DFT results

formula, symmetry, theory, remark, threshold energy hν for an absorption coefficient of 1 per micron [eV]
ordered Hf0.5Ti0.5SnO3, R3, "r2SCAN with independent particles and HSE06's gap, where absorption reaches 1 per μm", "by direct transitions alone, 0.50 eV above the indirect gap", 3.29